TiAl3-type VPd₃, ε_biax = +2% in the (001) plane, all other strains zero; MEAM (force field); energy relative to the unstrained cell: 15.00 meV/atom; mean in-plane stress, positive in tension: 7.857 GPa
B20 RuGe in P213, +0.5% uniaxial strain along [110]; SevenNet-0 (machine-learned potential); energy relative to the unstrained cell: 0.036 meV/atom; uniaxial stress, positive in tension: 0.176 GPa
InAl2NAs2 in Imm2, -1.5% biaxial strain in the (100) plane; r2SCAN; energy relative to the unstrained cell: 5.346 meV/atom; mean in-plane stress, positive in tension: -2.927 GPa
HfTi2SiC4 in P3m1, +1.6% biaxial strain in the (0001) plane; TM; energy relative to the unstrained cell: 4.177 meV/atom; mean in-plane stress, positive in tension: 3.190 GPa
GeCu2O4 in C2/c, +1.2% uniaxial strain along [100]; MACE-MPA-0+D3(BJ) (machine-learned potential); energy relative to the unstrained cell: 0.949 meV/atom; uniaxial stress, positive in tension: 2.300 GPa
aluminum niobate in Pnc2, uniaxially strained by +0.8% along [100]; LDA; energy relative to the unstrained cell: 0.609 meV/atom; uniaxial stress, positive in tension: 2.487 GPa
Al₃PAsSb in P3m1, +1.6% biaxial strain parallel to (11-20); PET-OMat-S (machine-learned potential); energy relative to the unstrained cell: 5.127 meV/atom; mean in-plane stress, positive in tension: 2.045 GPa
titanium dioxide-II in Pbcn, +2.4% axial strain along [010] at fixed cross-section; r2SCAN; energy relative to the unstrained cell: 5.537 meV/atom; uniaxial stress, positive in tension: 6.970 GPa
MgVO3 in Cmcm, +1.6% biaxial strain in the (100) plane, other dimensions held; PET-OMat-S (machine-learned potential); energy relative to the unstrained cell: 6.143 meV/atom; mean in-plane stress, positive in tension: 4.095 GPa
CdZn₃W₄O₁₆ in P2, ε_biax = +2% in the (100) plane, all other strains zero; PBEsol; energy relative to the unstrained cell: 7.590 meV/atom; mean in-plane stress, positive in tension: 4.905 GPa
Ga₅AlN₆ in Cmmm, +1% biaxial strain parallel to (001); PBEsol; energy relative to the unstrained cell: 2.092 meV/atom; mean in-plane stress, positive in tension: 3.551 GPa
CdAs2 in I4122, -2.4% uniaxial strain along [110]; PBEsol; energy relative to the unstrained cell: 3.004 meV/atom; uniaxial stress, positive in tension: -1.509 GPa
La₂NbAsO₈ in I-4m2, +2% biaxial strain parallel to (100); PBEsol; energy relative to the unstrained cell: 9.821 meV/atom; mean in-plane stress, positive in tension: 4.838 GPa
lead metasilicate in Pm-3m, ε_biax = -4.5% in the (001) plane, all other strains zero; rMS-RPBEl; energy relative to the unstrained cell: 70.95 meV/atom; mean in-plane stress, positive in tension: -26.86 GPa
Al₂AsSb in P-4m2, -2.4% biaxial strain parallel to (001); PBEsol; energy relative to the unstrained cell: 9.145 meV/atom; mean in-plane stress, positive in tension: -2.390 GPa
cinnabar-type mercury telluride, sheared by +2.4% between the [11-20] and [0001] axes; MACE-MPA-0 (machine-learned potential); energy relative to the unstrained cell: 0.788 meV/atom; shear stress: 0.316 GPa